hybrid DFT (HSE06) gives rhombohedral Al2S3 (aluminum sulfide) [R-3c, rhombohedral] a calculated least direct gap of 3.70 eV. In experiments on Al2S3 (α, P61), the band gap is 4.1 eV (300 K).
an optimally tuned hybrid (PBE-based, with a spin-orbit correction) gives tetragonal KAg2SbS4 [I-42m, tetragonal] a calculated excess of the least direct gap over the band gap, by the optimally tuned hybrid of 0.66 eV.
r²SCAN+rVV10 predicts that cubic Gd3InN [Pm-3m, cubic] has an elongation of the equilibrium shape of 1, a flatness of the equilibrium shape of 1, a share of the equilibrium shape on its main form of face of 36 %, a mean surface energy of the equilibrium shape of 1.399 J/m², a formation energy of a 5 nm particle of -0.869 eV per atom and a sphericity of the equilibrium shape of 0.97.
DFT (r2SCAN) predicts that hexagonal Sr2PdGa3 [P-6m2, hexagonal] has a density of 5.38 g/cm³, an energy above competing phases of 27 meV/atom, a cohesive energy of 3.34 eV/atom and a states at Fermi level of 0.64 per eV per atom.
DFT (r2SCAN) predicts that the (110) surface plane of tetragonal TiMo2B2 [P4/mbm, tetragonal] has a surface energy of 3.4 J/m2.
hybrid DFT (HSE06) predicts that orthorhombic RaSiO3 [P212121, orthorhombic] has a calculated band gap of 5.8 eV.
HSE06+D3 gives triclinic SrCaAl2Si2N6 [P1, triclinic] a calculated band gap of 4.7 eV.
DFT (r2SCAN) gives the (20-1) surface of Ga2Ti7O6 [C2/m] (remark: on the O side of (20−1), with the saddle 0.49 eV below the gas) a barrier to splitting gaseous NH3 in r2SCAN of 0.00 eV.
RPBE gives tetragonal DyPd7Au4 [P4/mmm, tetragonal] (remark: on (001)) a potential of zero charge in RPBE of 0.42 V and a double layer's capacitance in RPBE of 14.2 μF/cm².
DFT (r2SCAN) gives the (101) surface plane of tetragonal KNa2CuO2 [I4mm, tetragonal] (remark: may be polar) a surface energy of 0.5 J/m2.
DFT (r2SCAN) gives orthorhombic Ca2CdTe3 [Pnma, orthorhombic] a calculated band gap of 2.0 eV.
DFT (r2SCAN) predicts that hexagonal PrNi2Pt3 [P6/mmm, hexagonal] (remark: 4f moments left out; the magnetic order is undecided) has a largest atomic moment of 0.41 μB, a magnetisation of 0.00 T, a size of the spin polarisation at Fermi level of 0.00 % and a lead of parallel spins over the best other order of -2 meV per magnetic atom.
hybrid DFT (HSE06) predicts that orthorhombic Gd2HfO5 [Cmcm, orthorhombic] (element: Cu) has a mean binding energy of Cu in the voids of -1.76 eV, a swelling on filling with Cu of 1.8 % and a calculated band gap once filled with Cu of 3.00 eV.
rev-vdW-DF2 predicts that ilmenite-type zinc metatitanate [R-3, rhombohedral] has a volume of 10 Å³/atom.
DFT (r2SCAN) gives the (103) surface of Ir2TaGa [P4/mmm] a work function of 4.8 eV.
DFT (r2SCAN) predicts that orthorhombic LaPd2Cu [Pnma, orthorhombic] has an energy of formation of -0.6 eV/atom.